Simulation summary

Within ωB97M-V//ωB97X-D3(BJ), H loss from gas-phase SiH(CF3)⁺ to give rearranged Si(CF3)⁺ (remark: not checked against measurements) is found to have a dissociation energy at 0 K of 0.15 eV.

the gas-phase dissociation ZnMe(hmds)⁻ → ZnMe⁻ + hmds (hmds: bis(trimethylsilyl)amido) was studied in ωB97M-V//ωB97X-D3(BJ) (remark: not checked against measurements; the ion is at best metastable), where its dissociation energy at 0 K equals 3.13 eV.